First-principles data

We ran r2SCAN+rVV10 on Ni substituting for Al in RuAl2 (I4/mmm) (1 in 18) (remark: doubtful: it includes the strain energy of another functional's geometry) and found that its substitution energy is 1.34 eV.
When a two-dimensional (2D) nanosheet of triclinic PtTeSe4 (P-1, triclinic) (2 layers) is calculated with r2SCAN+D3(BJ), the electron affinity is 4.66 eV.
When tetragonal Cd5OS4 (I-4m2, tetragonal) is calculated with HSE06 hybrid DFT, the E_form is -0.80 eV per atom.
We ran HSE06 hybrid DFT on the (010) facet of monoclinic InGaNAs (Cm, monoclinic) (3.7 Å film) (remark: doubtful: it includes the strain energy of another functional's geometry) and found that its surface energy is 0.17 J/m².
When a Hf-for-Nb substitution (HfNb) in tetragonal TaNb2Mo5 (I4/mmm, tetragonal) (1 in 8) is calculated with r2SCAN meta-GGA, the electronic DOS in a window of about ±0.4 eV centered on the Fermi energy is 0.591 states/eV per atom.
We ran optB88-vdW on the (10-11) facet of rhombohedral Ru2Pt3 (R-3m, rhombohedral) (9.4 Å film) (remark: doubtful: it includes the strain energy of another functional's geometry) and found that its surface energy is 2.55 J/m².
When monoclinic Ag4Ge2S4TeSe (Cm, monoclinic) is calculated with LAK (remark: doubtful: it includes the strain energy of another functional's geometry), the E_form is -0.32 eV per atom.
When the (001) facet of monoclinic PdAu2Cu2Zn2 (C2/m, monoclinic) (12.5 Å film) is calculated with HSE06 hybrid DFT (remark: doubtful), the electronic DOS in a window of about ±0.2 eV centered on the Fermi energy is 0.242 states/eV per atom.
When a two-dimensional (2D) nanosheet of monoclinic ordered HfS1.2Se0.8 (C2/m, monoclinic) (2 layers) is calculated with HISS, the calculated E_g (direct) is 2.132 eV.
When the (010) surface of K5AuCl4 (C2/m) (6.7 Å film) is calculated with HISS+SOC, the calculated E_gap is 3.63 eV.
We ran r2SCAN+SOC on the (101) facet of tetragonal MgZrN2 (I4_1/amd, tetragonal) (4.0 Å film) and found that its electron affinity is 2.24 eV.
When the (11-20) surface of Pt3NiAl5 (P3m1) (4.1 Å film) is calculated with DFT (PBEsol), the surface energy is 1.49 J/m².